Simulation summary

* BiSb in P63/mmc: WC (remark: doubtful: it includes the strain energy of another functional's geometry) energy of formation 0.09 eV per atom
* NaLaSeTe in R3m: WC (remark: doubtful: it includes the strain energy of another functional's geometry) energy of formation -1.54 eV per atom
* Al4 Cd1 Cu1 O8 in F-43m: PBE (remark: doubtful: it includes the strain energy of another functional's geometry) energy of formation -2.28 eV per atom
* ScRh5 in P6/mmm: PBE energy of formation -0.17 eV per atom
* O4 S1 Zn1 in F-43m: LDA energy of formation -1.56 eV per atom [experiment: O4 S1 Zn1 (Pnma): formation enthalpy = -983 kJ/mol (298 K)]
* O4 Ta1 V1 in R-3m: PBE energy of formation -2.40 eV per atom
* Cu1 Nb1 O3 in R-3c: PBE (remark: doubtful: it includes the strain energy of another functional's geometry) energy of formation -1.89 eV per atom
* Al2 Cu1 Rh1 in P4/mmm: PET-OMAD-S (machine-learned potential) energy of formation -0.66 eV per atom
* Mn1 N1 Nb1 in I-4m2: MACE-MPA-0 (machine-learned potential) energy of formation -0.49 eV per atom
* Sn6SSe2Te3 in C2: PBE energy of formation -0.33 eV per atom
* TaNbW5Mo in R3m: r²SCAN+rVV10 (remark: doubtful: it includes the strain energy of another functional's geometry) energy of formation -0.05 eV per atom
* Ge5Si3 in P3m1: MACE-MPA-0 (machine-learned potential) energy of formation 0.01 eV per atom
* Al1 B2 N4 Sc1 in P3m1: SevenNet-0 (machine-learned potential) energy of formation -0.91 eV per atom
* Ag3 Cl4 Na1 in P-43m: PBE energy of formation -0.80 eV per atom
* C1 K1 O1 P1 in R3m: PBEsol energy of formation -0.59 eV per atom
* Be1 Cd1 Se1 Te1 in R3m: r2SCAN (remark: doubtful: it includes the strain energy of another functional's geometry) energy of formation -0.23 eV per atom
* Bi1 Nb1 O4 in P-1: PBEsol energy of formation -2.18 eV per atom
* O4 Sc1 Ta1 in Cmmm: r2SCAN energy of formation -3.46 eV per atom
* Cr1 Ga6 La1 Nd1 in F-43m: PBE energy of formation -0.49 eV per atom
* Ge1 Nb1 Si3 Ti1 in C2: PBE (remark: doubtful: it includes the strain energy of another functional's geometry) energy of formation -0.49 eV per atom
* KNaBeF4 in P63: PBEsol energy of formation -2.98 eV per atom
* C3 Hf2 V1 in I4/mmm: PET-OMat-S (machine-learned potential) energy of formation -0.71 eV per atom
* Bi1 Li1 O6 Ti2 in P4/mmm: PBEsol (remark: doubtful: it includes the strain energy of another functional's geometry) energy of formation -2.54 eV per atom
* Mn3 O9 Rb1 V1 in P-6c2: PBE+U energy of formation -1.76 eV per atom